With HSE06, we obtain for the complex formed by Ga on a lattice site and Cr in an interstitial position in Si (charge 0, spin 5/2, about C3v symmetry, nucleus: Cr with 9 Si at 2.50 to 2.76 Å and 1 Ga at 2.51 Å, part of the defect and with the most spin) (remark: not checked against measurements) a nuclear quadrupole coupling e²qQ/h of ⁵³Cr of 3.07 MHz and an EFG asymmetry parameter η of 0.00.